First-principles data

thortveitite-type Ge2O7Sc2 (C2/m, no. 12), W substitutional on Ge (WGe), 1 in 6; r2SCAN meta-GGA (remark: doubtful: two programs disagree under PBEsol); max. atomic spin moment ms: 0.886 Bohr magnetons
Al8CuIrPt2 (C222, no. 21); r2SCAN meta-GGA; a-axis lattice constant: 5.248 Å; unit-cell parameter b: 8.389 Å; lattice parameter c: 8.542 Å
AuBaSc(100) surface (P4/nmm, no. 129), 9.6 Å film; MACE-MPA-0 (machine-learned potential); surface energy σ: 0.5 J/m²
As3BGaIn3P2 (C2, no. 5); r2SCAN meta-GGA; theoretical density: 5.176 g/cm³; mean nearest-neighbour distance: 2.369 Å; a-axis lattice constant: 5.610 Å; unit-cell parameter b: 28.69 Å; lattice parameter c: 5.674 Å; lattice angle β of the conventional cell: 90.26 °
Fr2MgSe2 (Ibam, no. 72); PET-MAD-S 1.6 (machine-learned potential); highest Γ-point phonon frequency of the simulation cell: 316.6 cm⁻¹
AlCaGaIr(11-20) surface (R3m, no. 160), 4.3 Å film; r2SCAN+SOC; workfunction: 3.1 eV
ordered Hf1.5Zr1.5CN2 (P3m1, no. 156), neutral C monovacancy (VC) (next to 6 Zr), 36-atom cell; vdW-DF3-opt1; D(E) averaged from about 0.4 eV below to about 0.4 eV above EF: 0.275 states/eV per atom
ordered LiBa0.5Sr0.5Sb(11-20) surface (P-3m1, no. 164), 9.7 Å film; r2SCAN+D3(BJ)-ATM; surface energy σ: 0.7 J/m²
Ti2TaCu6 (P6/mmm); r2SCAN meta-GGA; a-axis lattice constant: 7.313 Å; lattice parameter c: 2.558 Å; theoretical density: 9.221 g/cm³; mean nearest-neighbour distance: 2.464 Å; shortest interatomic distance: 2.417 Å
Li2UN2 (P-3m1); SevenNet-l3i5 (machine-learned potential); atomic volume: 12 Å^3/atom
Ca4Pt3 (R-3m, no. 166); GGA-PBEsol; atomic volume: 23 Å^3/atom
In3Al2PAs4 (Imm2); HSE06 hybrid DFT; calculated bandgap: 1.4 eV
IrNiPd4 (Amm2); GGA-PBEsol; D(E) averaged from about 0.4 eV below to about 0.4 eV above EF: 1.673 states/eV per atom; DOS spin polarization near EF: -26.06 %; max. atomic spin moment ms: 0.882 Bohr magnetons; mixing energy relative to IrNi5 and IrPd5 in the Amm2 structure: 33.24 meV atom⁻¹
ordered Mg0.25Zn0.75S0.875Se0.125 (P3m1, no. 156), Cl substitutional on S (ClS) (site 4 of 7), 1 in 21; r2SCAN meta-GGA; ΔE_sub: 1.9 eV
BrCl5Cs2Ru (I4mm, no. 107), neutral Br monovacancy (VBr), 36-atom cell; r2SCAN meta-GGA; D(E) averaged from about 0.4 eV below to about 0.4 eV above EF: 0.363 states/eV per atom; DOS spin polarization near EF: -91.27 %; net spin magnetic moment per cell: 6.996 Bohr magnetons; max. atomic spin moment ms: 1.446 Bohr magnetons
ordered Cs0.2Rb0.8Br(001) surface (Immm, no. 71), 12.2 Å film; SCAN+rVV10; EA: 1.3 eV